First-principles data

interstitial O near the interface of amorphous HfO2 on amorphous InGaZnO4 (1.1 Å into the amorphous HfO2 from interface 2, bonded to 1 Hf + 1 O + 1 Zn at charge +2, bonded to 3 Hf at charge -2) was studied in TASK (remark: one site in one model; shallow levels aren't counted; its depth differs with its charge), where its stable defect charge at EF − EV = 0, with EV that of a-InGaZnO4 equals 2 e and its q(EF = E_CBM), a-InGaZnO4 equals -2 e.

Within HSE06 ΔSCF on r2SCAN+rVV10 geometries, a surface Al atom (bonded to 4 O, and to P of the adsorbate; 1.2 Å below the adsorbate-free surface's top heavy atom) beside intact adsorbed PH3 on bare non-crystalline Al2O3 (areal coverage of 0.90 per square nanometer) (remark: its lab check passed, but had no case like this; one small patch, and a learned potential made the glass) is found to have an Al 2p3/2 relative binding energy (substrate line set to zero) of 0.22 eV.